Calculated properties

Q: What does TPSS give for Hf2NbB4 (Immm)?
A: The D(E) averaged from about 0.2 eV below to about 0.2 eV above EF is 0.338 states/eV per atom.

Q: What does PBEsol+D3(BJ) give for AgCuIn (I4/mmm)?
A: The D(E) averaged from about 0.2 eV below to about 0.2 eV above EF is 0.384 states/eV per atom.